- Y3TiB8 (P6/mmm, hexagonal): PET-OMAD-S (machine-learned potential) elastic tensor component C44 166.8 GPa, maximum zone-centre phonon frequency ω_max of the modelled cell 794.7 1/cm, excess enthalpy over a mechanical mixture of P6/mmm YB2 and P6/mmm TiB2 54.74 meV/atom, Poisson's ratio (Voigt–Reuss–Hill average) 0.144, aggregate compressional wave velocity VP 8.801 km/s, transverse wave speed cT in a polycrystalline solid 5.674 km/s
- GaPOSeS2 (P1, triclinic): MACE-MPA-0 (machine-learned potential) volume 23.2 Å^3/atom
- Rb3TlCl4 (I4/mmm), +3% biaxial strain in the (100) plane: DD-RSH-CAM calculated minimum direct band gap 6.663 eV
- Ca2Au2PSb (P3m1, trigonal): SevenNet-l3i5 (machine-learned potential) (remark: without LO-TO splitting) highest Γ-point phonon frequency 181 1/cm
- GaAlAs2 (P3m1, trigonal), +1% biaxial strain parallel to (0001): DFT (r2SCAN) (remark: doubtful: two programs disagree under PBEsol) phonon thermal conductivity along the c-axis at 300 K 35.06 W/(m·K); vs expt.: unstrained Al0.5Ga0.5As (alloy, F-43m): thermal conductivity 11 W/(m K) (alloy)
- W4S2TeSe5 (Cm, monoclinic): rVV10 (remark: doubtful: it relaxed to a cell whose proportions differ from the given one's by over 8%) formation energy -0.49 eV atom⁻¹
- In5P2As3 (Imm2): PET-OMat-S+D3(BJ) (machine-learned potential) formation energy -0.17 eV atom⁻¹
- Sr4SSe3 (Cmmm): DFT (r2SCAN) calculated minimum direct band gap 2.692 eV
- W5Ag (Cmmm): OFR2 near-Fermi-level density of states (DOS, window half-width ≈ 0.4 eV) 0.852 states/eV per atom
- Bi8Te3S9 (Pm, monoclinic): HSE06+D3(BJ) electron effective mass 0.22 m₀
- FeCo2Ga (Fm-3m, cubic), ε_[111] = +0.75%, uniaxial: hybrid DFT (HSE06) near-Fermi-level density of states (DOS, window half-width ≈ 0.2 eV) 0.637 states/eV per atom, spin polarisation in the vicinity of the Fermi level -62.85 %, maximum atom-resolved spin moment 3.260 μ_B, strain energy 0.578 meV/atom, applied uniaxial stress (σ > 0 for tension) 2.025 GPa
- Nb2NiPt3 (C2, monoclinic): DFT (PBEsol) near-Fermi-level density of states (DOS, window half-width ≈ 0.4 eV) 0.629 states/eV per atom, isotropic shear modulus μ (Hill approximation) 108.0 GPa, aggregate Young's modulus Y (VRH) 284.5 GPa, maximum zone-centre phonon frequency ω_max of the modelled cell 267.4 1/cm, excess enthalpy over a mechanical mixture of Immm NbPt2 and Immm NbNi2 -2.439 meV/atom, Poisson's ratio (Voigt–Reuss–Hill average) 0.318